DFT results

At the B2GP-PLYP-D3(BJ)//ωB97X-D3(BJ) level, the gas-phase ion-pair formation e⁻ + AsCl2(SMe) → AsCl2⁻ + SMe⁺ (rearranged) + e⁻ (remark: not checked against measurements; a ground state's spin is unsure) shows a thermochemical threshold energy at 0 K of 8.68 eV.
According to PBE0-D3(BJ)//ωB97X-D3(BJ), the gas-phase dissociative ionization e⁻ + VH(OEt)3 → V(OEt)3⁺ + H + 2 e⁻ (remark: not checked against measurements) has a thermochemical threshold energy at 0 K of 8.47 eV.